hydroxylated hexagonal La2O3(0001), with 10.0 OH per nm², Si atom (in C3H9Si; bonded to 3 C, and to O of the surface) of the adsorbed product of the step O-H* + SiMe3(NMe2) → O-SiMe3* + HNMe2, coverage 0.83 per nm²; HSE06 ΔSCF on r2SCAN+rVV10 geometries (remark: its lab check passed, but had no case like this; one of several forms of this termination; the surface is metastable, as it has a lower form; the product may have lower forms; a little less sure, as it converged slowly); BE(Si 2p3/2) relative to E_vac of the surface prior to adsorption (single-line experimental calibration): 104.55 eV
bare Si(100) p(2×2) surface with tilted dimers, surface Si atom (bonded to 3 Si; level with the surface's top heavy atom; one of 4 alike); r2SCAN ΔSCF on r2SCAN+rVV10 geometries; Si 2p3/2 binding energy (referenced to the vacuum level, calibrated to one measured line): 103.74 eV; Si 2p3/2 binding energy shift relative to the substrate peak: -0.51 eV; Si 2p3/2 XPS shift due to initial-state effects, measured from the substrate's own peak: -0.41 eV; final-state component of the Si 2p3/2 CLS (referenced to the substrate line): -0.10 eV
clean NiSi(010) surface (indexed in Pnma with b as the shortest axis), surface Si atom (bonded to H, 4 Ni and Si; 0.1 Å above the adsorbate-free surface's top heavy atom) beside reacted SiH3 (split into SiH2 (on Ni and Si) and H (on Si)), areal coverage of 0.89 per square nanometer; RPBE ΔSCF on r2SCAN+rVV10 geometries (remark: its lab check passed, but had no case like this; the thin slab distorts; the surface is metastable, as it has a lower form; other products may be lower); Si 2p3/2 core-electron binding energy (CEBE) from E_F on a scale anchored to one measured line: 99.20 eV; Si 2p3/2 binding energy shift relative to the substrate peak: -0.48 eV
clean Mo(110), Si atom (in SiH; bonded to H, and to 4 Mo of the surface) of reacted SiH4 (split into SiH (on Mo) and 3 × H (on Mo)), areal coverage of 0.89 per square nanometer; RPBE ΔSCF on r2SCAN+rVV10 geometries (remark: its lab check passed, but had no case like this; other products may be lower); Si 2p3/2 core-electron binding energy (CEBE) from E_F on a scale anchored to one measured line: 98.99 eV
O-precovered Ru(0001) (0.25 ML, hcp sites, 2×2), Si atom (in C4H12N2Si; bonded to 2 N, and to O and Ru of the surface) of reacted SiH2(NMe2)2 (split into C4H12N2Si (on O and Ru) and 2 × H (on Ru)), areal coverage of 0.99 per square nanometer; r2SCAN ΔSCF on r2SCAN+rVV10 geometries (remark: its lab check passed, but had no case like this; other products may be lower); Si 2p3/2 core-electron binding energy (CEBE) from E_F on a scale anchored to one measured line: 100.44 eV
pristine TiN (100) facet, Si atom (bonded to 3 H and N, and to N of the surface) of intact adsorbed trisilylamine, areal coverage of 0.86 per square nanometer; RPBE ΔSCF on r2SCAN+rVV10 geometries (remark: its lab check passed, but had no case like this; at best metastable, as a reacted form is lower); Si 2p3/2 core-electron binding energy (CEBE) from E_F on a scale anchored to one measured line: 101.70 eV
pristine C54 TiSi₂(001), surface Si atom (bonded to 2 Si and 4 Ti, and to O and Mo of the adsorbate; 0.2 Å below the adsorbate-free surface's top heavy atom) beside reacted MoO2Cl2 (split into ClMoO2 (on Si and Ti) and Cl (on Ti)), areal coverage of 0.64 per square nanometer; RPBE ΔSCF on r2SCAN+rVV10 geometries (remark: its lab check passed, but had no case like this; the thin slab distorts; the surface is metastable, as it has a lower form; other products may be lower); Si 2p3/2 core-electron binding energy (CEBE) from E_F on a scale anchored to one measured line: 99.62 eV; Si 2p3/2 binding energy shift relative to the substrate peak: 0.54 eV
clean Si-Co-Si trilayer-terminated CoSi₂(111), surface Si atom (bonded to 3 Co and 2 Si, and to O of the adsorbate; level with the adsorbate-free surface's top heavy atom) beside reacted acetic acid (split into C2H3O (on Co and Si) and OH (on Si)), areal coverage of 0.91 per square nanometer; RPBE ΔSCF on r2SCAN+rVV10 geometries (remark: its lab check passed, but had no case like this; other products may be lower); Si 2p3/2 core-electron binding energy (CEBE) from E_F on a scale anchored to one measured line: 99.74 eV; Si 2p3/2 binding energy shift relative to the substrate peak: 0.25 eV
bare Ge(100), with buckled dimers (p(2×2)), Si atom (in SiH3; bonded to 3 H, and to Ge of the surface; one of 2 alike) of reacted Si2H6 (split into 2 × SiH3 (on Ge)), coverage 0.78 per nm²; PBEsol ΔSCF on r2SCAN+rVV10 geometries (remark: its lab check passed, but had no case like this; other products may be lower); BE(Si 2p3/2) relative to E_vac of the surface prior to adsorption (single-line experimental calibration): 104.70 eV
amorphous SiO2 with 4.1 OH per nm², Si atom (in a molecule with no bond to the surface; bonded to 3 O and C) of intact adsorbed (3-aminopropyl)triethoxysilane, coverage 0.69 per nm²; PBEsol ΔSCF on r2SCAN+rVV10 geometries (remark: its lab check passed, but had no case like this; one small patch, and a learned potential made the glass; the surface is metastable, as it has a lower form); BE(Si 2p3/2) relative to E_vac of the surface prior to adsorption (single-line experimental calibration): 107.45 eV; Si 2p3/2 binding energy shift relative to the substrate peak: -1.14 eV
amorphous Al₂O₃ with 7.2 OH groups/nm², Si atom (bonded to 2 N and 2 C) of intact adsorbed SiMe2(NMe2)2, areal coverage of 0.90 per square nanometer; r2SCAN ΔSCF on r2SCAN+rVV10 geometries (remark: its lab check passed, but had no case like this; one small patch, and a learned potential made the glass; the surface is metastable, as it has a lower form); BE(Si 2p3/2) relative to E_vac of the surface prior to adsorption (single-line experimental calibration): 106.93 eV
Si₀.₅Ge₀.₅(100) with OH and H coadsorbed at the Si and Ge sites, respectively, of every dimer, on alternate sides of the row, surface Si atom (bonded to 2 Si and Ge, and to O of the adsorbate; 2.5 Å below the adsorbate-free surface's top heavy atom) beside reacted O3 (split into 3 × O (on Si)), areal coverage of 0.82 per square nanometer; r2SCAN ΔSCF on r2SCAN+rVV10 geometries (remark: one random arrangement of the alloy; other products may be lower); BE(Si 2p3/2) relative to E_vac of the surface prior to adsorption (single-line experimental calibration): 104.26 eV; Si 2p3/2 binding energy shift relative to the substrate peak: 0.62 eV; Si 2p3/2 XPS shift due to initial-state effects, measured from the substrate's own peak: 0.15 eV; final-state component of the Si 2p3/2 CLS (referenced to the substrate line): 0.47 eV